Task: estimate the r2SCAN meta-GGA result for K2ZnZrSeS3 [Cm].
Answer: shear modulus 22 GPa and Young's modulus E 57 GPa

Task: estimate the r2SCAN meta-GGA result for Au7Hg [I4/mmm].
Answer: shear modulus 14 GPa and Young's modulus E 40 GPa

Task: estimate the r2SCAN meta-GGA result for Ti₃MgC₂N₂ [R3̄m, rhombohedral].
Answer: shear modulus 182 GPa and Young's modulus E 435 GPa

Task: estimate the r²SCAN+rVV10 result for potassium bismuth telluride (K₇BiTe₂) [Immm, orthorhombic].
Answer: shear modulus 8 GPa and Young's modulus E 20 GPa

Task: estimate the r2SCAN meta-GGA result for Al₃ZnMg₈Ag₄Te₁₆ [P4̄m2, tetragonal].
Answer: shear modulus 11 GPa and Young's modulus E 30 GPa

Task: estimate the r2SCAN meta-GGA result for yttrium bismuth antimonide (Y₄BiSb₃) [R3̄m, rhombohedral].
Answer: shear modulus 39 GPa and Young's modulus E 97 GPa

Task: estimate the r2SCAN meta-GGA result for Ga₂Mg₃BaGe₂O₁₀ClF [P2₁, monoclinic].
Answer: shear modulus 39 GPa and Young's modulus E 101 GPa

Task: estimate the r2SCAN meta-GGA result for Sc6Nb3C8 [P-1].
Answer: shear modulus 139 GPa and Young's modulus E 333 GPa

Q: What does r2SCAN meta-GGA give for magnesium cadmium beryllium sulfide (MgCdBe₂S₄) [P2₁, monoclinic]?
A: The shear modulus is 35 GPa and the Young's modulus E is 91 GPa.

Task: estimate the r²SCAN+rVV10 result for tin selenide (SnSe₄) [I4̄2d, tetragonal].
Answer: shear modulus 12 GPa and Young's modulus E 28 GPa

Task: estimate the r2SCAN meta-GGA result for BaSiP₂ [C2/c, monoclinic].
Answer: shear modulus 34 GPa and Young's modulus E 84 GPa

Q: What does r2SCAN meta-GGA give for Cs₈N₂₁OH [Pmm2, orthorhombic]?
A: The shear modulus is 4 GPa and the Young's modulus E is 10 GPa.

Task: estimate the r2SCAN meta-GGA result for Pd3AlH [P4/mbm].
Answer: shear modulus 71 GPa and Young's modulus E 188 GPa

Task: estimate the DFT-LDA result for Zr30BeIn4CBi18 [P31m].
Answer: shear modulus 64 GPa and Young's modulus E 161 GPa

Task: estimate the r²SCAN+rVV10 result for CH₄S₆ [R3, rhombohedral].
Answer: shear modulus 9 GPa and Young's modulus E 23 GPa

Task: estimate the r2SCAN meta-GGA result for nickel arsenide (Ni₆As₇) [P6̄m2, hexagonal].
Answer: shear modulus 48 GPa and Young's modulus E 128 GPa

Task: estimate the r2SCAN meta-GGA result for manganese rhodium telluride (Mn₉Rh₂Te₉) [P3̄, trigonal].
Answer: shear modulus 24 GPa and Young's modulus E 65 GPa

Task: estimate the r2SCAN meta-GGA result for Al₁₁Zn₁₀Cu₂Pd₂₄Ta [P3̄m1, trigonal].
Answer: shear modulus 40 GPa and Young's modulus E 111 GPa

Q: What does r²SCAN+rVV10 give for Ta₂Ba₄K₃Cs₃O₁₂ [F222, orthorhombic]?
A: The shear modulus is 32 GPa and the Young's modulus E is 83 GPa.

Task: estimate the r²SCAN+rVV10 result for TiFeIrGa [F-43m].
Answer: shear modulus 125 GPa and Young's modulus E 313 GPa

Task: estimate the r2SCAN meta-GGA result for cobalt nickel gallium antimonide (CoNi₁₂Ga₂Sb) [P4/mmm, tetragonal].
Answer: shear modulus 89 GPa and Young's modulus E 232 GPa

Task: estimate the r2SCAN meta-GGA result for the La-Ni-Zn compound La₃Ni₆Zn₅ [Immm, orthorhombic].
Answer: shear modulus 25 GPa and Young's modulus E 70 GPa

Task: estimate the r2SCAN meta-GGA result for CaCu₂B₂O₆ [I4̄2m, tetragonal].
Answer: shear modulus 32 GPa and Young's modulus E 85 GPa

Task: estimate the DFT (PBEsol) result for the Na-Ta-In compound NaTa₂In [P4/nmm, tetragonal].
Answer: shear modulus 20 GPa and Young's modulus E 52 GPa

Task: estimate the r2SCAN meta-GGA result for the Tm-Pd-Ga compound Tm₃Pd₃Ga₈ [Immm, orthorhombic].
Answer: shear modulus 62 GPa and Young's modulus E 155 GPa

Q: What does r2SCAN meta-GGA give for LaGdUO6 [P21/m]?
A: The shear modulus is 68 GPa and the Young's modulus E is 180 GPa.

Task: estimate the r2SCAN meta-GGA result for the Y-Pd-Ga compound Y₃Pd₃Ga₈ [Immm, orthorhombic].
Answer: shear modulus 60 GPa and Young's modulus E 150 GPa

Task: estimate the r²SCAN+U result for aluminum iridium vanadium oxide (AlIrV₂O₈) [C2/m, monoclinic].
Answer: shear modulus 61 GPa and Young's modulus E 165 GPa

Q: What does r²SCAN+rVV10 give for Ga2SbP [I-42d]?
A: The shear modulus is 45 GPa and the Young's modulus E is 111 GPa.

Task: estimate the r2SCAN meta-GGA result for the Ti-Rh-Be compound TiRh₆Be₅ [Cmmm, orthorhombic].
Answer: shear modulus 106 GPa and Young's modulus E 275 GPa

Q: What does r2SCAN meta-GGA give for the Ca-Rh-Cu compound Ca₂RhCu₃ [R3̄m, rhombohedral]?
A: The shear modulus is 36 GPa and the Young's modulus E is 96 GPa.

Q: What does r²SCAN+rVV10 give for ZnInGa2As3Te [Pc]?
A: The shear modulus is 35 GPa and the Young's modulus E is 90 GPa.